Calculated properties

When one impact of a neutral 50 eV Ar atom on clean Si(100)-p(2×2) with buckled dimers (incident at 30° from the normal, on a line that passes 0.40 Å from Si 0.7 Å below the top and 1.33 Å from Si 1.4 Å below the top, slab at 0 K, depths below the host's highest atom, negative above it) is calculated with r²SCAN molecular dynamics (remark: one trajectory, not a mean), the E_kin,proj(t = 23.2 fs) is 22.46 eV, the E_kin,proj(t = 30 fs) is 8.78 eV, the E_kin,proj(t = 73.4 fs) is 6.23 eV, the E_kin,proj(t = 121.5 fs) is 6.54 eV, the E_kin,proj(t = 156 fs) is 6.64 eV and the E_kin,proj(t = 201.6 fs) is 6.81 eV.
We ran r²SCAN molecular dynamics on one impact of a neutral 15 eV Ar atom on bare (111) face of Cu (incident along the normal, on a line that passes 0.71 Å from Cu at the top and 1.90 Å from Cu at the top, slab at 0 K, depths below the host's highest atom, negative above it) (remark: one trajectory, not a mean) and found that its E_kin,proj(t = 1.3 fs) is 15.02 eV, its E_kin,proj(t = 8.9 fs) is 14.97 eV, its E_kin,proj(t = 16.6 fs) is 14.74 eV, its E_kin,proj(t = 24.4 fs) is 13.61 eV, its E_kin,proj(t = 33.1 fs) is 6.62 eV and its E_kin,proj(t = 35.2 fs) is 4.09 eV.
We ran r²SCAN molecular dynamics on one impact of a neutral 5 eV F atom on bare monoclinic HfO2(-111) slab (incident along the normal, aimed at a point 0.1 Å from the highest Hf atom, on a line that passes 1.69 Å from O at the top and 0.10 Å from Hf 0.9 Å below the top, slab at 0 K, depths below the host's highest atom, negative above it) (remark: the total energy wasn't well conserved; one trajectory, not a mean) and found that its E_kin,proj(t = 1.2 fs) is 5.18 eV, its E_kin,proj(t = 9.9 fs) is 5.33 eV, its E_kin,proj(t = 18.3 fs) is 5.86 eV, its E_kin,proj(t = 26.2 fs) is 6.64 eV, its E_kin,proj(t = 34.9 fs) is 0.37 eV and its E_kin,proj(t = 38.9 fs) is 1.87 eV.
We ran r²SCAN molecular dynamics on one impact of a neutral 8 eV He atom on bare (100) face of W (incident along the normal, on a line that passes 1.63 Å from W at the top and 1.06 Å from W 1.5 Å below the top, slab at 0 K, depths below the host's highest atom, negative above it) (remark: one trajectory, not a mean) and found that its E_kin,proj(t = 0.7 fs) is 7.95 eV, its E_kin,proj(t = 4 fs) is 7.83 eV, its E_kin,proj(t = 7.4 fs) is 7.53 eV, its E_kin,proj(t = 10.8 fs) is 6.83 eV, its E_kin,proj(t = 14.6 fs) is 5.32 eV and its E_kin,proj(t = 19 fs) is 3.49 eV.
When one impact of a neutral 5 eV Ar atom on graphite(0001) (incident at 60° from the normal, on a line that passes 1.62 Å from C at the top and 0.99 Å from C at the top, slab at 0 K, depths below the host's highest atom, negative above it) is calculated with r²SCAN molecular dynamics (remark: the total energy wasn't well conserved; one trajectory, not a mean), the E_kin,proj(t = 88.4 fs) is 3.59 eV, the E_kin,proj(t = 104 fs) is 3.69 eV, the E_kin,proj(t = 119.6 fs) is 3.77 eV, the E_kin,proj(t = 150.7 fs) is 3.82 eV and the E_kin,proj(t = 166.3 fs) is 3.82 eV.
When one impact of a neutral 6.8 eV Xe atom on bare (111) face of Pt (incident at 30° from the normal, on a line that passes 1.38 Å from Pt at the top and 1.12 Å from Pt at the top, slab at 0 K, depths below the host's highest atom, negative above it) is calculated with r²SCAN molecular dynamics (remark: one trajectory, not a mean), the E_kin,proj(t = 1.3 fs) is 6.87 eV, the E_kin,proj(t = 24 fs) is 6.91 eV, the E_kin,proj(t = 44.4 fs) is 6.87 eV, the E_kin,proj(t = 65 fs) is 6.41 eV, the E_kin,proj(t = 87.8 fs) is 3.63 eV and the E_kin,proj(t = 93.5 fs) is 2.87 eV.
When one impact of a neutral 25 eV Ar atom on restructured model of amorphous Si3N4 containing NH2 and NH (incident along the normal, on a line that passes 1.12 Å from N 4.2 Å below the top and 0.41 Å from Si 5.2 Å below the top, slab at 0 K, depths below the host's highest atom, negative above it) is calculated with r²SCAN molecular dynamics (remark: the total energy wasn't well conserved; one trajectory, not a mean; a learned potential made the glass), the E_kin,proj(t = 1.2 fs) is 25.01 eV, the E_kin,proj(t = 7.1 fs) is 24.96 eV, the E_kin,proj(t = 13 fs) is 24.76 eV, the E_kin,proj(t = 19 fs) is 24.44 eV, the E_kin,proj(t = 25 fs) is 24.07 eV and the E_kin,proj(t = 31.1 fs) is 22.76 eV.
When one impact of a neutral 25 eV Ar atom on non-crystalline SiO2 having 1.4 free OH groups per nm² of surface (incident along the normal, aimed at a point 0.1 Å from the highest Si atom, on a line that passes 1.28 Å from O at the top and 1.96 Å from H 0.1 Å above the top, slab at 0 K, depths below the host's highest atom, negative above it) is calculated with r²SCAN molecular dynamics (remark: one trajectory, not a mean; a learned potential made the glass), the E_kin,proj(t = 65.8 fs) is 3.35 eV, the E_kin,proj(t = 80.8 fs) is 3.38 eV and the E_kin,proj(t = 95.8 fs) is 3.38 eV.
When one impact of a neutral 25 eV H atom on bare (110) face of Mo (incident along the normal, aimed at a point 0.1 Å from the highest Mo atom, on a line that passes 0.10 Å from Mo at the top and 1.47 Å from Mo 2.1 Å below the top, slab at 0 K, depths below the host's highest atom, negative above it) is calculated with r²SCAN molecular dynamics (remark: one trajectory, not a mean; leaves out the loss to the electrons, which may be larger), the E_kin,proj(t = 5.2 fs) is 26.31 eV and the E_kin,proj(t = 6.1 fs) is 25.30 eV.
When one impact of a neutral 25 eV He atom on monolayer MoS2 (incident along the normal, on a line that passes 1.44 Å from S at the top and 1.89 Å from S at the top, slab at 0 K, depths below the host's highest atom, negative above it) is calculated with r²SCAN molecular dynamics (remark: one trajectory, not a mean), the E_kin,proj(t = 0.4 fs) is 24.96 eV, the E_kin,proj(t = 2.3 fs) is 24.72 eV, the E_kin,proj(t = 4.1 fs) is 23.74 eV, the E_kin,proj(t = 6.1 fs) is 21.49 eV, the E_kin,proj(t = 7.3 fs) is 19.92 eV and the E_kin,proj(t = 8.2 fs) is 19.03 eV.